First-principles data

With r²SCAN, we obtain for Zr2FeRu (space group #123) a resistivity times mean free path along worst axis of 27.7 ×10⁻¹⁶ Ω m².
With r²SCAN, we obtain for TiNiPdCu (space group #119) a resistivity times mean free path along worst axis of 15.9 ×10⁻¹⁶ Ω m².